Simulation summary

r²SCAN+rVV10 run on P63/mmc Os (0001)/Fd-3m SrPd2 (111) interface finished: work of separation = 2.87 J/m², shortest distance across = 2.74 Å, contact potential = 2.53 eV